First-principles data

At the r²SCAN level, the 237Np Mössbauer spectrum of TlPaNpO6 [Imma] shows an isomeric shift of Np referred to NpAl2 of -62 mm/s.
According to r²SCAN, Np-237 Mossbauer data on LiAcNp2N4 [Cmcm] has an isomeric shift of Np referred to NpAl2 of -12 mm/s.
According to r²SCAN, Np-237 Mossbauer data on NpRu2RhB2 [Cmmm] has an isomeric shift of Np referred to NpAl2 of -5 mm/s.
At the r²SCAN level, Np-237 Mossbauer data on Ba2MgNpO6 [Fm-3m] shows an isomeric shift of Np referred to NpAl2 of -64 mm/s.
At the r2SCAN+rVV10 level, Np-237 Mossbauer data on MnNpSn2S5 [Cmc21] shows an isomeric shift of Np referred to NpAl2 of -3 mm/s.
According to r2SCAN+rVV10, Np-237 Mossbauer data on Cs2MgNp2S6 [C2/m] has an isomeric shift of Np referred to NpAl2 of -4 mm/s.
At the r²SCAN level, Np-237 Mossbauer data on Ca2CdNpO6 [R3] shows an isomeric shift of Np referred to NpAl2 of -62 mm/s.
At the r²SCAN level, the 237Np Mössbauer spectrum of K2Na2NpO4 [C2/m] shows an isomeric shift of Np referred to NpAl2 of -6 mm/s.
At the r²SCAN level, Np-237 Mossbauer data on Cs2LiNpCl6 [Fm-3m] shows an isomeric shift of Np referred to NpAl2 of 29 mm/s.
According to r2SCAN+rVV10, the 237Np Mössbauer spectrum of YNpCl6 [C2] has an isomeric shift of Np referred to NpAl2 of 29 mm/s.
According to r²SCAN, Np-237 Mossbauer data on Rb2NaNpCl6 [P21/c] has an isomeric shift of Np referred to NpAl2 of 29 mm/s.
At the r²SCAN level, Np-237 Mossbauer data on LaScNpO6 [P-31c] shows an isomeric shift of Np referred to NpAl2 of -62 mm/s.
According to r2SCAN+rVV10, the 237Np Mössbauer spectrum of Rb3U2NpS6 [C2/m] has an isomeric shift of Np referred to NpAl2 of 23 mm/s.
At the r²SCAN level, Np-237 Mossbauer data on NaAlNpO5 [C2/c] shows an isomeric shift of Np referred to NpAl2 of -64 mm/s.
According to r²SCAN, the 237Np Mössbauer spectrum of Na2BaNpF8 [I-4m2] has an isomeric shift of Np referred to NpAl2 of -4 mm/s.
At the r²SCAN level, Np-237 Mossbauer data on K2FeNpO6 [Fm-3m] shows an isomeric shift of Np referred to NpAl2 of -79 mm/s.
According to r2SCAN+rVV10, Np-237 Mossbauer data on Cs2BaNp2S7 [I4/mmm] has an isomeric shift of Np referred to NpAl2 of -22 mm/s.
According to r2SCAN+rVV10, the 237Np Mössbauer spectrum of Na3LiNp2Te6 [C2/m] has an isomeric shift of Np referred to NpAl2 of 7 mm/s.
At the r²SCAN level, Np-237 Mossbauer data on Na3Np3PuS8 [R-3m] shows an isomeric shift of Np referred to NpAl2 of 16 mm/s.
At the r²SCAN level, the 237Np Mössbauer spectrum of NaNpO3 [Cc] shows an isomeric shift of Np referred to NpAl2 of -35 mm/s.
According to r²SCAN, Np-237 Mossbauer data on Cs3Ag2NpBr9 [P-3m1] has an isomeric shift of Np referred to NpAl2 of 2 mm/s.
According to r2SCAN+rVV10, Np-237 Mossbauer data on Na2YNpTe4 [P2/m] has an isomeric shift of Np referred to NpAl2 of 24 mm/s.
According to r²SCAN, Np-237 Mossbauer data on CaCrNpO6 [P-31c] has an isomeric shift of Np referred to NpAl2 of -79 mm/s.
According to r²SCAN, Np-237 Mossbauer data on La2NpO6 [C2/m] has an isomeric shift of Np referred to NpAl2 of -50 mm/s.